1. MoPt2 [Immm], (001) top surface, current along [100], single crystal with fully diffuse surfaces: PBEsol + a Boltzmann size-effect model (remark: not checked against measurements; its bulk resistivity comes from a calculation that missed its lab check; the lattice has imaginary phonons at 295 K in one or more functionals) electrical resistivity as a 5 nm thin film at 295 K 11.4 μΩ cm, electrical resistivity as a 10 nm thin film at 295 K 9.84 μΩ cm, electrical resistivity as a 20 nm thin film at 295 K 9.06 μΩ cm